DFT results

Sc3CuO (space group Cmcm, No. 63)
functional: r²SCAN
lattice constant a: 3.299 Å
lattice constant b: 11.31 Å
lattice constant c: 8.666 Å
density: 4.404 g/cm³
mean distance to the nearest neighbour: 2.351 Å
shortest distance from Cu to its first shell of neighbours: 2.707 Å

PtPdCdIn (space group Pmmm, No. 47)
functional: PET-OMAD-S (machine-learned potential)
remark: without LO-TO splitting
highest zone-center phonon frequency: 182 cm⁻¹

Fe2Pd6Au (space group Fmmm), spins alternating (100) planes
functional: PBEsol
density: 12.21 g/cm³
mean distance to the nearest neighbour: 2.643 Å

CaMg5As4 (space group P-3m1, No. 164), biaxially strained by -1% in the (0001) plane
functional: HSEsol
calculated smallest direct gap: 2.054 eV

WV2S2Se4 (space group P3m1, No. 156), spin-restricted
functional: rev-vdW-DF2
density of states within about 0.4 eV of the Fermi level: 0.540 states/eV per atom
energy relative to the ferromagnetic start: 34.49 meV per V atom

VFe2Ge (space group I4/mmm)
functional: PBEsol
net magnetic moment: 0.2 μB per atom

RuCo2Ni2Al5 (space group R3m, No. 160)
functional: PET-OMat-S (machine-learned potential)
volume: 12 Å³ per atom

MgMnCuPt (space group F-43m, No. 216)
functional: PBEsol
remark: not the ground state
lowest optical phonon at the zone centre (negative if imaginary): 112.0 cm⁻¹